Computed values

Compound  Space group  System  Functional  Remark  Result
self-trapped holes (a peroxide at charge +2) in amorphous In-Ga-Zn oxide (In:Ga:Zn = 3:2:1)  -  on atoms within a few Å of an O site at the top of the valence band, originally bonded to Ga at 1.96 Å, Zn at 1.97 Å, Zn at 2.04 Å, In at 2.32 Å  DD-PBE0  a learned potential made the glass; not checked against measurements, and a related check on crystals missed; one site in one model  transition level below conduction band (+2/0) 1.76 eV; transition level above valence band (+2/0) 1.59 eV
chain-C6 adsorbed on Si-terminated CoSi2(111)  -  chain-C6: a chain of bare carbon atoms  RPBE//rev-vdW-DF2  the same calculation in rev-vdW-DF2 missed its lab check; the surface itself rearranges  formation energy (against CH4(g) and H2(g)) 13.33 eV
cobalt-doped HfO2 in the polar Pca2_1 phase, Co on 3.12% of cation sites with compensating V_O on 1.56% of O sites  -  0 GPa, one Hf31CoO63 quasirandom supercell, spatially uniform +P to −P switching, cross-plane oxygen motion through Pbcm  r²SCAN+rVV10  -  volume per cation site (at the transition state) 32.37 Å³; calculated band gap (at the transition state) 2.04 eV
atomic Cl adsorbed on Rh(111)  -  -  RPBE//rev-vdW-DF2  the same calculation in rev-vdW-DF2 missed its lab check  adsorption energy (negative if bound) -2.95 eV; formation energy (against HCl(g) and H2(g)) -0.75 eV
amorphous InGaZnO4 quenched at 3 K/ps  -  O atom (bonded to 1 In, 1 Ga and 1 Zn; 3.53 Å from the defect) at interstitial H (charge +1; as a hydroxyl; nearest metals Zn at 2.4 Å, Zn at 2.5 Å, In at 2.6 Å, Ga at 2.9 Å and In at 3.0 Å)  r2SCAN  not checked against measurements; a learned potential made the glass; includes a lasting rearrangement of the glass; without the cell's charged background, about 0.2 eV higher per unit of positive charge; with the core hole its sign may differ  initial-state O 1s binding-energy shift (relative to its element's mean in the defect-free film) -0.12 eV; initial-state O 1s binding-energy shift (relative to the same atom without the defect) 0.17 eV
reaction MoCp(CO)2(NO)* → MoCp(CO)2* + NO* on Mo(110) precovered with 1.7 (Cp) per nm²  -  surface cell area 1.75 nm²  harmonic transition-state theory on optB88-vdW//rev-vdW-DF2  the same calculation in rev-vdW-DF2 missed its lab check on clean surfaces' barriers; the barrier may be too high, as the path starts above the reactants' lowest state; may be too fast, as any rise to the separated fragments isn't counted  log10 of the reaction probability per collision from the gas (300 °C, if the layer doesn't block it) 0.0
amorphous MoO3 with 4.1 OH/nm² (model of the native oxide on Mo)  -  MoO2Cl2 adsorbed, cell footprint 1.46 nm², gas pressure set to 10 Pa  transition-state theory on HSE06-D3(BJ)//r²SCAN+rVV10  not checked against measurements; one patch of a glass that a learned potential made  log10 of the equilibrium fractional coverage by the intact molecule, ignoring reactions (250 °C) -6.6
ordered Hf0.5Zr0.5O2  P21, No. 4  interstitial Mg atom, ordered phase of the alloy, optimal growth conditions for incorporation, Mg chemical potential -0.53 eV relative to its elemental reference  r²SCAN with HSE06 band edges + a polaron self-interaction correction  a lower state may be missing; not checked against measurements  formation energy with Fermi level at valence band top (charge +1) -0.15 eV
SiH3Cl on unpassivated TiN(100)  -  molecular adsorption, coverage 0.86 nm⁻²  rev-vdW-DF2  the program warned about an electronic state; at best metastable, as a reacted form is lower in r2SCAN+rVV10  shortest bond from adsorbate H to surface Ti 1.97 Å
elemental silicon-I  -  Ga–vacancy pair, charge 0, spin 1/2, about Cs symmetry, nucleus: Ga with 3 Si at 2.37 to 2.38 Å, part of the defect, 4.06 Å from the atom with the most spin  DD-PBE0 on HSE06 geometries  rough, as it's sensitive to the k-mesh; the isotropic part lacks core polarization  isotropic ⁶⁹Ga hyperfine coupling a -5.63 MHz; axial ⁶⁹Ga hyperfine coupling b (A∥ = a + 2b) 3.56 MHz
hydroxyl-terminated α-Al2O3(0001) at a bridging OH coverage of 15.3 nm⁻²  -  S atom (in CH3O3S; bonded to 3 O and C; accepting 2 H bonds from O) of the adsorbed product of the step OH* + MeSO3H → O3SMe* + H2O, θ = 0.73 nm⁻²  r²SCAN ΔSCF on r²SCAN+rVV10 geometries  not checked against measurements; the product may have lower forms  core-level S 2p3/2 binding-energy shift (relative to S bonded to 3 O and C in gaseous MeSO3H) -2.11 eV; initial-state part of the S 2p3/2 shift (relative to S bonded to 3 O and C in gaseous MeSO3H) -0.89 eV; final-state (screening) part of the S 2p3/2 shift (relative to S bonded to 3 O and C in gaseous MeSO3H) -1.22 eV
β-Si3N4(0001) with NH2 and NH coverages of 6.0 and 6.0 nm⁻²  -  band of the rock of NH2 bonded to Hf and Si (mixed with the twist of NH2 bonded to Hf and Si; one mode per cell) at the reacting site after the step N-H* + Hf(OMe)4 → N-Hf(OMe)3* + MeOH, cell area 1.5 nm²  r²SCAN+rVV10  not checked against measurements; the product may have lower forms; less sure, as it couples to atoms that were held  infrared intensity (per cell, field normal to the surface) 2.7 km/mol
uncovered (111) face of iridium  -  Cl atom (in ClSi; bonded to Si) of reacted SiCl2 (split into ClSi (on Ir) and Cl (on Ir)), θ = 0.98 nm⁻²  PBEsol ΔSCF on r²SCAN+rVV10 geometries  not checked against measurements; other products may be lower  core-level Cl 2p3/2 binding-energy shift (relative to Cl bonded to Si in gaseous SiCl2, after adding the adsorbate-free surface's work function) -1.40 eV
bare Co(0001)  -  reaction [C5H7O2]* + Hf(NMe2)4 → NMe2* + [C5H7O2]Hf(NMe2)3* (Hf(NMe2)4 = tetrakis(dimethylamido)hafnium) at a full inhibitor layer of acetylacetone (enol) (bound by Hacac → C5H7O2* + ½ H2; 2.7 per nm²), less one molecule per cell,, 1.47 nm² cell, gas at 10 Pa  transition-state theory on rev-vdW-DF2//r²SCAN+rVV10  not checked against measurements; from a constrained structure, not a true saddle; the product can fall back, so it assumes a further step that takes 1 s; with estimated vibrations  log10 of the net rate per site in s⁻¹, ignoring competing reactions (150 °C) -11.3; log10 of the net rate per site in s⁻¹, ignoring competing reactions (250 °C) -12.6; log10 of the net rate per site in s⁻¹, ignoring competing reactions (350 °C) -13.6
lutetium-doped ZrO2 in the polar Pca2_1 phase, Lu on 18.8% of cation sites with compensating V_O on 4.69% of O sites  -  fully relaxed Zr26Lu6O61 supercell, one special quasi-random structure  PBEsol  not checked against measurements; the polar phase is strongly distorted  lattice constant a 5.215 Å; lattice constant b 5.106 Å; lattice constant c 5.122 Å
amorphous HfO2 with 6.7 OH groups/nm²  -  C atom (bonded to 3 H and N; one of 8 alike) of intact adsorbed Hf(NMe2)4, θ = 0.84 nm⁻²  r²SCAN ΔSCF on r²SCAN+rVV10 geometries  its lab check passed, but had no case like this; one small patch, and a learned potential made the glass; at best metastable, as a reacted form is lower; a bond of the surface opens  core-level C 1s binding energy (from the vacuum level of the adsorbate-free surface, calibrated to one measured line) 290.29 eV
Cu  Fm-3m  Nb migration by the vacancy mechanism, path: the lowest for long-range travel, on Cu's site, paired with a vacancy of Cu  RPBE  a rival form or path lies close; the same calculation in PBEsol missed its lab check  migration volume (positive if pressure raises the barrier) 2.4 Å³; slope of the migration barrier with tensile biaxial strain in the (111) plane (minimum over orientations) -35 meV/%; slope of the migration barrier with tensile biaxial strain in the (111) plane (maximum over orientations) -14 meV/%; slope of the migration barrier with tensile strain under uniaxial stress along [100] (minimum over orientations) -59 meV/%; slope of the migration barrier with tensile strain under uniaxial stress along [100] (maximum over orientations) 35 meV/%
a-GaZnO (Ga:Zn = 1:2)  -  Ga atom (bonded to 4 O; 3.35 Å from the defect) at interstitial H (charge -1; as a hydroxyl; nearest metals Ga at 2.4 Å, Zn at 2.5 Å, Zn at 2.5 Å, Zn at 2.6 Å and Zn at 3.0 Å)  HSE06 on r²SCAN geometries  such values missed their lab check; a learned potential made the glass; it may ionize in a larger cell; metals trap two of the electrons, and in HSE06 such forms are almost never as stable as charge +1; the sign means little, as η is near 1  quadrupole coupling C_Q of ⁷¹Ga -12.4 MHz
Cl/β-antimonene (adatom on a free-standing monolayer)  -  -  HSE06  not checked against measurements  formation energy when neutral (from Cl2 gas) -0.46 eV
polar orthorhombic (Pca21) HfO2 with La on 6.25% of the cation sites, Y on 6.25% of the cation sites and compensating vacancies on 3.12% of the O sites  -  stress-free, one quasi-random Hf28La2Y2O62 cell, single domain, axis 1 the long one and 3 along the polarization as counted from fluorite  r²SCAN+rVV10  not checked against measurements  piezoelectric constant e33 -0.99 C/m²; piezoelectric constant e31 -0.29 C/m²; piezoelectric constant e32 -1.08 C/m²; piezoelectric constant e15 0.03 C/m²; piezoelectric constant e24 0.80 C/m²
antiparallel bilayer of MoS2 in AbA BaB stacking  -  stacking listed bottom to top, anions in uppercase  rev-vdW-DF2 in Quantum ESPRESSO on VASP's geometries  not checked against measurements  electrostatic potential step (vacuum above minus below) 0.4 mV
an isolated pair of neutral Mn and Hf atoms  -  lowest electronic state found, spin-unrestricted  scalar-relativistic r²SCAN  -  expectation value of S² (1.3 Å apart) 0.75; expectation value of S² (1.4 Å apart) 0.75; expectation value of S² (1.5 Å apart) 0.76; expectation value of S² (1.6 Å apart) 1.03; expectation value of S² (1.8 Å apart) 1.28; expectation value of S² (2 Å apart) 4.35
InI3 adsorbed on α-cristobalite SiO2(101) with 4.9 single silanols per nm²  -  coverage 0.61 per nm², intact  RPBE-D3//r²SCAN+rVV10  the same calculation in r2SCAN+rVV10 missed its lab check; counts from the monomer, though the vapour can be largely dimers  adsorption energy (negative if bound) -0.92 eV
the reaction CH3C* → CH3* + C* on Al-terminated Al3Ta(110)  -  -  rev-vdW-DF2  -  C-C distance in the transition state (breaking bond) 2.12 Å; magnitude of the transition state's imaginary frequency (rigid slab) 576 cm-1; net Bader charge on the adsorbate in the transition state -2.50 e; zero-point correction to the forward barrier -0.09 eV
Ru2Si  Pnma, No. 62  V_RuV_Si  PBEsol  the same calculation in r2SCAN missed its lab check on diffusion in compounds; its lowest form is 2 × Ru vacancy plus Ru on Si's site; a lower path may exist  saddle-point energy relative to the unreconstructed defect (along b) 1.39 eV; migration barrier (along c) 2.09 eV; activation energy of diffusion, formation plus migration (along c, stoichiometric crystal at 300 °C) 5.82 eV; migration barrier counted from the lowest metastable state on its path (along c) 1.63 eV; saddle-point energy relative to the unreconstructed defect (along c) 1.48 eV
gas-phase reaction Hf(CH3O)3Cp + cyclo[NHSiH2NHSiH2] → Hf(cyclo[NSiH2NHSiH2])(CH3O)2Cp + CH3OH  -  second reactant: a molecular model of a silazane ring of two Si; surface modeled: silicon nitride  ωB97X-D3(BJ)  a structure keeps a stray imaginary mode  reaction entropy at 298 K and 1 bar -15.0 J/(mol K); zero-point contribution to the reaction enthalpy 1.1 kJ/mol
SrCu2Ga  R-3m  r2SCAN structure  r²SCAN + Boltzmann transport with a constant mean free path  this method missed its lab check; the mean Hall coefficient's sign depends on the scattering that is assumed; so anisotropic that a polycrystal's value can lie far from the mean  ordinary weak-field Hall coefficient at 295 K (negative if electron-like) (field along a) 0.579 ×10⁻¹⁰ m³/C; ordinary weak-field Hall coefficient at 295 K (negative if electron-like) (field along c) 2.14 ×10⁻¹⁰ m³/C; ordinary weak-field Hall coefficient at 295 K (negative if electron-like) (averaged over directions) 1.10 ×10⁻¹⁰ m³/C
GaN(10-10) surface with one OH on every surface Ga atom and one H on every surface N atom  -  etch step *Ga + *OH + HF(g) + HF(g) → *Ga-F + HF(g) + H2O(g) (HF turning OH into H2O, with a second HF as the proton's relay), 0.99 nm² surface cell  r²SCAN+rVV10  the saddle covers only a later part of the step  change in the cell's outward dipole (at the transition state, from the surface before the step) -0.20 e Å
Cu–Pb pair (neutral atoms, isolated)  -  classical trajectories on the repulsive branch of the lowest potential curve found, Cu impinging on stationary Pb, laboratory impact energy  scalar-relativistic r²SCAN  not checked against measurements  nuclear stopping cross section (at 131 eV) 221 eV Å²; nuclear stopping cross section (at 392 eV) 433 eV Å²; nuclear stopping cross section (at 1307 eV) 810 eV Å²; nuclear stopping cross section (at 3920 eV) 1350 eV Å²
overall reaction NbI5(g) + (13/2) Si2H6(g) = NbSi2(s) + (5/4) SiI4(g) + (39/4) SiH4(g)  -  -  ωB97M(2) with measured sublimation enthalpies and rev-vdW-DF2's formation energy of the solid  the same calculation in ωB97M-V missed its lab check  reaction enthalpy at 298 K -3.95 eV
gaseous RhHCl2  -  name: dichlorohydridorhodium  ωB97M-V//ωB97X-D3(BJ)  a ground state's spin is unsure  electronic energy of the singlet relative to the triplet 0.07 eV
zinc-blende SiC (3C, F-43m) containing 7.6×10²⁰ Sn atoms/cm³ in place of 1.56% of the C atoms  -  without spin-orbit coupling, periodic arrangement of neutral dopant atoms, undoped bulk r2SCAN cell dimensions  LAK on r²SCAN geometries  not checked against measurements  number of free carriers per dopant in the host's bands 0.00